Simulation summary

## Nb4N5 on AlN(000-1)
r2SCAN with HSE06 band edges results
remark: this method failed its lab check
Schottky barrier Φn: 0.59 eV
Schottky barrier Φp: 5.02 eV

## F-43m ZnSe(110) on top of F-43m AlAs(110)
r2SCAN+rVV10 with dielectric-dependent hybrid r2SCAN band edges results
valence band lineup (ZnSe measured from AlAs): -0.65 eV
experimental value: the interface of ZnSe with AlAs: valence band offset 0.4 eV (AlAs's edge is the higher)